Calculated properties

ZrO2, polar orthorhombic phase (Pca21), (111) film, biaxial in-plane strain of +2%
functional: DFT (LDA)
remark: not checked against measurements
a: 5.259 Å
b-axis lattice parameter: 5.056 Å
c-axis lattice parameter: 5.062 Å

gaseous Sn(O2CH)⁻, triplet, rearranged, anion of: (formato)tin
functional: B2GP-PLYP-D3(BJ)//ωB97X-D3(BJ)
remark: the singlet is spin-contaminated, so the true gap is probably about twice this
relative electronic energy of the singlet (triplet = 0): 0.23 eV

adsorbate-free Rh (111) facet, surface Rh atom (bonded to 9 Rh, and to Ta of the adsorbate; 0.1 Å below the adsorbate-free surface's top heavy atom) beside intact adsorbed TaCl5, coverage 1.01 × 10¹⁴ cm⁻²
functional: RPBE ΔSCF on r2SCAN+rVV10 geometries
remark: its lab check passed, but had no case like this
binding energy E_b of the rhodium 3d5/2 level with respect to the Fermi energy after calibration to one experimental line: 306.99 eV
Rh 3d5/2 chemical shift referenced to the substrate's own Rh 3d5/2 line: -0.23 eV

a-HfO2 with an OH site density of 6.7 sites/nm², reaction C4H10O3P* + H* → BuPO3H2 at a full inhibitor layer of butylphosphonic acid (bound by BuPO3H2 + OH* → PC4H10O3* + H2O; 3.3 per nm²), 1.19 nm² supercell
functional: ωB97M-V//r2SCAN+rVV10
remark: r2SCAN+rVV10 missed its lab check on layers' densities and losses; one patch of a glass that a learned potential made; other bonds change too
reaction energy before product desorption: 0.84 eV
reaction energy ΔE, products fully separated: 4.18 eV
desorption energy of the gaseous by-product: 3.34 eV

clean (0001) surface of β-Si3N4, adsorbed product of the step Hf(NEtMe)4 → Hf(NEtMe)3* + NEtMe*, coverage 0.67 × 10¹⁴ cm⁻²
functional: r2SCAN on r2SCAN+rVV10 geometries
remark: the surface is metastable, as it has a lower form; the product may have lower forms
E_vac(with adsorbate) − E_vac(without adsorbate): -2.16 eV

M-phase (P21/c) Hf0.5Zr0.5O2 (100) film with 6 layers of metal ions and vacuum on both sides, alternating planes of hafnium and zirconium, subjected to a biaxial strain of +1.5%, pristine surfaces
functional: HSE06 on r2SCAN+rVV10 geometries
remark: this method missed its lab check; the k-mesh can miss a band edge
ionisation potential from the bulk valence band maximum averaged over the two faces: 8.63 eV

a-In–Ga–Zn–O with cation ratio In:Ga:Zn = 1:1:4, O atom (of a hydroxyl; neighbours Zn at 1.94 Å (which has 4 O), In at 2.06 Å (3 O); H at 1.015 Å; 1.01 Å from the defect) at interstitial H (charge -1; as a hydroxyl; nearest metals Zn at 2.2 Å, Zn at 2.3 Å, In at 2.5 Å, Zn at 2.7 Å and Zn at 2.9 Å)
functional: r2SCAN ΔSCF
remark: a learned potential made the glass; metals trap two of the electrons, and in HSE06 such forms are almost never as stable as charge +1; includes a lasting rearrangement of the glass; without the cell's charged background, about 0.2 eV higher per unit of positive charge
ΔE_B(O 1s) with respect to the pristine-film O average: 0.51 eV

[Al(C6H5O7)(OH)(H2O)2]- in aqueous media, octahedral, singlet, ligand bound by 1 alcohol OH and 2 carboxyl O, protonated at coordinated alcohol O; ligand, in any protonation state: citrate
functional: B3LYP-D4/C-PCM with no outer waters
highest vibrational wavenumber in the harmonic approximation: 3850 1/cm

Pt (platinum) (Fm-3m, no. 225), bound vacancy–boron pair, B coordinated by 5 Pt
functional: RPBE on rescaled r2SCAN geometries
remark: not checked against measurements; run without spin, though r2SCAN would give the crystal moments
ZPE-uncorrected E_bind(B_i–vacancy) with attraction taken as positive: 0.13 eV
zero-point-corrected vacancy binding energy E_bind of interstitial B (ZPE from r2SCAN, positive when binding is favorable): 0.14 eV

amorphous InGaZnO4 of low density (5.53 g/cm³), Ga atom (bonded to 4 O; 3.25 Å from the defect) at interstitial H (charge +1; as a hydroxyl; nearest metals Zn at 2.6 Å, In at 2.7 Å, In at 2.8 Å, Ga at 3.2 Å and Ga at 3.2 Å)
functional: DFT (r2SCAN)
remark: such values missed their lab check; a learned potential made the glass; includes a lasting rearrangement of the glass; the sign means little, as η is near 1
⁷¹Ga C_Q: -14.0 MHz
electric field gradient asymmetry parameter: 0.96

clean wurtzite ZnO(10-10) surface, etch step HBr(g) → Br (on 1 Zn) + H (on 1 O) (HBr splitting its H-Br bond, starting over Zn and O), 1.34 nm² surface cell
functional: HSE06-D3(BJ)//r2SCAN+rVV10
theoretical HOMO–LUMO gap of the thin slab before the step, including surface states: 2.51 eV
highest occupied level of the slab relative to the vacuum level before reaction: -6.72 eV
energy of the lowest unoccupied state of the initial slab, referenced to vacuum: -4.21 eV
theoretical electronic band gap of the product-adsorbed thin slab, with surface states included: 2.55 eV

the gas-phase dissociative ionization e⁻ + AsF2 → AsF⁺ + F + 2 e⁻
functional: B2GP-PLYP-D3(BJ)//ωB97X-D3(BJ)
remark: not checked against measurements
thermodynamic threshold energy at 0 K: 13.82 eV

AlN (aluminium nitride) (P63mc, no. 186), periodically ordered alloy containing 1 S_N per 8 N lattice sites, wurtzite, charge-neutral Al8N7S supercell, space group P3m1, uniaxial tension along [0001], other stress components relaxed
functional: DFT (r2SCAN)
remark: run without spin, though a magnetic state lies lower at the highest stress
lateral strain normal to both the tensile axis and [2-1-10] at 12.5% elongation: -1.4 %
lateral strain normal to both the tensile axis and [2-1-10] at 13.1% elongation: -1.4 %
lateral strain normal to both the tensile axis and [2-1-10] at 15% elongation: -1.1 %

bond scission of adsorbed CH2NH that gives CH2* and NH* on Si-terminated C54-type TiSi2(111)
functional: harmonic transition-state theory on RPBE//rev-vdW-DF2
decadic logarithm of the forward rate coefficient in s⁻¹ at 200 °C: 1.0
decadic logarithm of the forward rate coefficient in s⁻¹ at 300 °C: 3.2
decadic logarithm of the forward rate coefficient in s⁻¹ at 400 °C: 4.8
300 °C reverse rate constant per site at unit coverages, log10(k/s⁻¹): 1.5
log₁₀ of the surface reaction probability per collision from the gas phase at 300 °C: -6.6

amorphous In-Zn oxide (In:Zn = 1:5), Zn atom (bonded to 4 O at 1.92 to 2.08 Å), defect-free, quenched sample 2
functional: r2SCAN with semicore states
remark: such values missed their lab check; a learned potential made the glass
⁶⁷Zn quadrupolar coupling constant C_Q: 23.4 MHz

CaGa (Cmcm), r2SCAN structure, axes a < c < b
functional: LAK + Boltzmann transport with a constant mean free path
remark: the same calculation in r2SCAN missed its lab check; the lattice has imaginary phonons at 295 K in one or more functionals; so anisotropic that a polycrystal's value can lie far from the mean
ordinary R_H at 295 K (H ∥ a, low-field limit, negative if electron-like): 16.4 ×10⁻¹⁰ m³/C
weak-field ordinary Hall coefficient at 295 K with the magnetic field along the b axis: -1.02 ×10⁻¹⁰ m³/C
low-field ordinary Hall coeff. (295 K, B ∥ c, n-type negative): -1.38 ×10⁻¹⁰ m³/C
direction-averaged ordinary low-field Hall coefficient R_H at 295 K (negative for electrons): 4.67 ×10⁻¹⁰ m³/C

BHOC(CH3)(CHC(CH3)(O))* → acac* + BH* on Ru(10-15), acac: acetylacetonate
functional: r2SCAN+rVV10//rev-vdW-DF2
remark: not checked against measurements
reaction energy at infinite separation of the adsorbed species: -0.25 eV

Hf in place of one Co atom 0.9 Å below the Co/Si-terminated CoSi(100) surface
functional: rev-vdW-DF2
remark: this method missed its lab check on pure metals; the clean slab may be magnetic
substitution energy ΔE_sub (Hf source: solid Hf, Co sink: bulk ferromagnetic Co): -0.03 eV

gaseous CaH2⁻, doublet, anion of: calcium dihydride
functional: ωB97X-D3(BJ)
ω_harm (mode 1 of 3, numbered by increasing wavenumber): 427 1/cm
ω_harm (mode 2 of 3, numbered by increasing wavenumber): 1091 1/cm
ω_harm (mode 3 of 3, numbered by increasing wavenumber): 1130 1/cm

α-quartz SiO2(0001) with 9.7 geminal silanols per nm², etch step (*O)2Si(OH)2 + FNO(g) → (*O)2SiF(OH) + OH(NO)(g) (FNO replacing OH), 1.44 nm² cell
functional: ωB97M-V//r2SCAN+rVV10 with a CCSD(T) cluster correction
remark: not checked against measurements
initial-state adsorption energy E_ads (negative values indicate binding): -0.29 eV
ΔE_rxn (separated reactants → separated products): -0.27 eV
reaction energy before product desorption, relative to the separated reactants: -0.64 eV
product desorption energy: 0.37 eV

a-In–Ga–Zn–O with cation ratio In:Ga:Zn = 1:1:2, In atom (bonded to 6 O; 3.74 Å from the defect) at an O vacancy (charge +2; the missing O was bonded to 1 In, 1 Ga and 2 Zn; nearest metals Zn at 1.7 Å, In at 2.3 Å, Ga at 2.5 Å, Zn at 3.1 Å and Zn at 3.3 Å)
functional: LAK on r2SCAN geometries
remark: such values missed their lab check, which had only other elements; a learned potential made the glass; includes a lasting rearrangement of the glass
indium-115 quadrupolar coupling C_Q: 74 MHz

zinc-blende GeSi (F-43m), Au on Si's site, ordered model, charge -1
functional: DFT (r2SCAN)
remark: rough, as its electronic state depends on the k-points; sensitive to a small gap between the defect's levels
on-site force constant of Au along the softest direction: 7.3 eV/Å²
intermediate principal value of the onsite force-constant tensor Φ_ii of the gold atom: 11.1 eV/Å²
on-site force constant of Au along the stiffest direction: 11.2 eV/Å²

a-In–Ga–Zn–O with cation ratio In:Ga:Zn = 1:4:1, Ga atom (bonded to 5 O; to 4 O without the defect; 3.40 Å from the defect) at interstitial H (charge -1; as H on metal; nearest metals Ga at 1.6 Å, Ga at 2.5 Å, In at 2.7 Å, Ga at 2.9 Å and Ga at 3.4 Å)
functional: LAK on r2SCAN geometries
remark: such values missed their lab check; a learned potential made the glass; usually not the lowest form at this charge
⁷¹Ga C_Q: 12.3 MHz

gaseous NiF(OH), name: fluoro(hydroxo)nickel
functional: CCSD(T)//ωB97X-D3(BJ)
remark: not checked against measurements
first vertical ionization energy: 11.38 eV
IE_ad: 11.19 eV
vertical electron affinity: 1.83 eV
adiabatic electron affinity (AEA): 1.98 eV
VDE (anion): 2.25 eV

ionizing collision of an electron with a free VO(OH)3 molecule producing V(OH)3 + O⁺ + 2e
functional: r2SCAN-D4//ωB97X-D3(BJ)
remark: not checked against measurements
thermodynamic threshold energy at 0 K: 20.42 eV

a-SiOCN (11 at.% H, Si40O40N18C10H14 supercell), reaction Si-O + HF → Si-F + H-O of one molecule with one Si-O bond, at one 1.66 Å bond picked as typical, with the attacked Si bonded to 2 O, 1 N and 1 C, and the leaving O to 2 Si at an angle of 120° to the bond, at the transition state
functional: r2SCAN+rVV10
remark: the glass is a bond-switching model; the attacked bond doesn't fully break
net atomic charge on the attacked Si (Bader): 3.08 e
Bader charge on the leaving O atom: -1.57 e
Bader charge on the F atom of the molecule: -0.80 e
atoms-in-molecules (AIM) net charge of the transferred hydrogen: 0.68 e

Nb3P (P42/n, no. 86)
functional: r2SCAN+rVV10//rev-vdW-DF2
remark: not checked against measurements
formation enthalpy (from solid Nb and black phosphorus): -0.74 eV per atom

gaseous GaFBr, name: bromofluorogallium
functional: ωB97X-D3(BJ)
zero-point vibrational energy (ZPVE): 0.068 eV

IrAl (Pm-3m, no. 221), magnesium incorporated on the aluminum sublattice
functional: PBEsol + defect scattering theory
remark: not checked against measurements; may not be converged with the cell's size; spin-orbit coupling would change it
dilute-limit defect resistivity per at.%: 0.717 μΩ cm per at.%

OH adsorbed on Mo(110), surface cell area 1.12 nm²
functional: optB88-vdW//rev-vdW-DF2
remark: at best metastable in rev-vdW-DF2
adlayer formation energy per adsorbate at 15.2/nm², with gaseous H2O and H2 as reference states: -1.13 eV

C (Fd-3m), In on C's site, in its lowest form at each charge
functional: DD-r2SCAN
relaxation volume in charge state -1 with the Fermi level at the valence band maximum: 16.5 Å3
V_rel (q = -1, E_F = CBM): 15.6 Å3
dE_f/dε_∥ ((001) biaxial strain, tension positive, charge state -1, E_F = E_VBM): -861 meV/%
strain derivative of the defect formation energy under uniaxial tension along [110], charge state -1, Fermi level at the VBM: -426 meV/%

N adlayer on the Al-terminated NiAl(100) surface, surface cell area 1.0 nm²
functional: harmonic free energies on RPBE//rev-vdW-DF2
remark: not checked against measurements; rough, and ignores reactions; a lower bound, as no denser layer was counted
equilibrium θ under N2 (10 Pa, 200 °C): 12.1 per nm²
equilibrium θ under N2 (10 Pa, 300 °C): 12.1 per nm²
equilibrium θ under N2 (10 Pa, 400 °C): 10.0 per nm²